First-principles data

optB88-vdW//rev-vdW-DF2 run on reaction Mo(CH2CHCH2)Cp(CO)2* → Mo(cyclo[CCHCHCHCH])(CH2CHCH2)(CO)2* + H* on Mo(321) precovered with 10.8 H per nm², in-plane cell area 1.67 nm² (remark: the same calculation in rev-vdW-DF2 missed its lab check on clean surfaces' barriers; the barrier may be too high, as the path starts above the reactants' lowest state; the barrier may be too low, as DFT didn't follow the whole path) finished: ETS relative to the gas-phase reactant = -1.61 eV
optB88-vdW//rev-vdW-DF2 run on dissociation of adsorbed CH3OH into adsorbed CH3O and H on CO-precovered Ru(0001) (9.8 CO per nm²), in-plane cell area 1.02 nm² (remark: the same calculation in rev-vdW-DF2 missed its lab check on clean surfaces' barriers; the barrier may be too high, as the path starts above the reactants' lowest state; any barrier to entering the layer is left out) finished: ETS relative to the gas-phase reactant = 0.02 eV
r2SCAN+rVV10//rev-vdW-DF2 run on reaction Ir(EtCp)(cod)* → Ir(cyclo[CCH2CH2CHCHCH2CH2CH])(EtCp)* + H* on Ir(211) precovered with 5.5 H per nm², 1.82 nm² cell, cod: 1,5-cyclooctadiene (remark: the same calculation in rev-vdW-DF2 missed its lab check on clean surfaces' barriers; the barrier may be far too high, as the path may not begin at the reactant's lowest pose; any barrier to entering the layer is left out) finished: ETS relative to the gas-phase reactant = -3.06 eV
r2SCAN+rVV10//rev-vdW-DF2 run on Rh(acac)3* → Rh(acac)2* + acac* step on rhodium (211) bearing 0.6 adsorbed CH3 per nm², 1.78 nm² cell, acac: acetylacetonate (remark: the same calculation in rev-vdW-DF2 missed its lab check on clean surfaces' barriers; the energy of spin polarization is rev-vdW-DF2's; any barrier to entering the layer is left out; DFT didn't follow the whole path; the slab's lower magnetic state isn't used) finished: ETS relative to the gas-phase reactant = -2.60 eV